TiRu4Si3 (space group I41/amd) by DFT-r2SCAN -> computed E_gap 0.00 eV
AgGaAl2Sb2Te2 (space group P-4m2) by DFT-HSE06 -> computed E_gap 1.22 eV
LiScTi2O6 (space group R3) by DFT-HSE06 -> computed E_gap 4.93 eV
SmInS3 (space group Pnma) by HSE06+D3 (remark: 4f levels left out) -> computed E_gap 1.78 eV